Simulation summary

| Crystal | Symmetry | Case | Theory | Result |
|---|---|---|---|---|
| ReMo | Cmm2 | at 6 GPa | PBE | near-Fermi-level density of states (DOS, window half-width ≈ 0.2 eV) 0.904 states/eV per atom |
| Pb2GeSn | P3m1 | at 1 GPa | PBE | near-Fermi-level density of states (DOS, window half-width ≈ 0.2 eV) 0.398 states/eV per atom |
| NiNbSi4 | F222 | at 4 GPa | optB88-vdW | near-Fermi-level density of states (DOS, window half-width ≈ 0.2 eV) 0.721 states/eV per atom |
| MoZrO6 | Pmm2 | -1% equibiaxial strain in (100) | RPBE | near-Fermi-level density of states (DOS, window half-width ≈ 0.2 eV) 0.966 states/eV per atom |
| Be3InPSb2 | P-6m2 | on the lattice of Be3InPAs2 | PBEsol | near-Fermi-level density of states (DOS, window half-width ≈ 0.2 eV) 0.232 states/eV per atom |
| Sr2FeVO6 | P4/mmm | - | r2SCAN | near-Fermi-level density of states (DOS, window half-width ≈ 0.2 eV) 0.206 states/eV per atom; spin polarization near the Fermi level -14.45 %; largest local spin magnetic moment μ_spin 3.516 Bohr magnetons |
| Pt3Cu | Pmmm | +2.4% uniaxial strain along [001], other dimensions held | SCAN | near-Fermi-level density of states (DOS, window half-width ≈ 0.2 eV) 1.330 states/eV per atom; mean Fermi speed 2.858 10⁵ m/s |
| Re2N | P63/mmc | - | LDA (VWN) | near-Fermi-level density of states (DOS, window half-width ≈ 0.2 eV) 0.381 states/eV per atom |
| In3Ni | Immm | - | PBEsol | near-Fermi-level density of states (DOS, window half-width ≈ 0.2 eV) 0.446 states/eV per atom; mean Fermi speed 8.669 10⁵ m/s |
| beta′-AgZn | Pm-3m | - | PBE | near-Fermi-level density of states (DOS, window half-width ≈ 0.2 eV) 0.245 states/eV per atom; mean Fermi speed 15.02 10⁵ m/s |
| CrTaS4 | P-6m2 | +4.5% biaxial strain in the (0001) plane | r2SCAN | near-Fermi-level density of states (DOS, window half-width ≈ 0.2 eV) 0.598 states/eV per atom |
| SnZrTe4 | P2/m | uniaxial ε_[001] = +3%, ε⊥ = 0 | LDA | near-Fermi-level density of states (DOS, window half-width ≈ 0.2 eV) 0.487 states/eV per atom |